Computed values

Within HSE06@PBE, the (0001) surface plane of beta-silicon nitride (space group P6₃/m, no. 176) (film 4.4 angstroms in thickness) is found to have an ionization energy of 6.74 eV. The (100) surface plane of Al₂SeS (space group Pmn2₁, no. 31) (film 5.6 angstroms in thickness) was studied in PBE, where its ionization energy equals 5.02 eV. Within r2SCAN+D3(BJ), the (100) surface plane of AlIn₄P₂As₃ (space group I-4m2, no. 119) (film 4.2 angstroms in thickness) is found to have an ionization energy of 5.44 eV. Within PBE, the (11-20) surface plane of SnGe₂ (space group P3m1, no. 156) (slab thickness 6.4 Å, H-passivated) is found to have an ionization energy of 4.67 eV. Within r²SCAN, the (100) surface plane of tetragonal hafnium oxide (film 7.2 angstroms in thickness) is found to have an ionization energy of 6.15 eV. The (110) surface plane of aluminum nitride (space group F-43m, no. 216) (film 9.3 angstroms in thickness) was studied in r²SCAN, where its ionization energy equals 5.84 eV. Experimentally, AlN (P63mc) has an ionisation energy of 9.5 eV (air-exposed epitaxial film, unchanged after sputter and anneal, synchrotron ARUPS). Within PBE0@PBE, the (100) surface plane of rutile-type silica (film 4.2 angstroms in thickness) is found to have an ionization energy of 10.67 eV. In the lab, SiO2 (amorphous) shows an ionisation energy of 9.4 eV. Within r2SCAN+D3(BJ), a two-dimensional crystal of ZrHf₄Se₁₀ (space group C2/m, no. 12) (1L) is found to have an ionization energy of 5.91 eV. Within r2SCAN+rVV10, a slab model of the (0001) surface of magnesium titanate (thickness ≈ 9 Å) is found to have an ionization energy of 6.35 eV. The (010) surface plane of Al₂Ga₂P₃As (space group Cm, no. 8) (film 5.9 angstroms in thickness) was studied in r2SCAN+rVV10, where its ionization energy equals 5.71 eV. The (11-20) surface of KO3Cl phase II (space group R3m) (17.1 Å film) was studied in optB86b-vdW, where its ionization energy equals 6.56 eV. The (11-20) surface plane of scandium aluminate (space group R3c, no. 161) (film 10.2 angstroms in thickness) was studied in LDA, where its ionization energy equals 6.97 eV.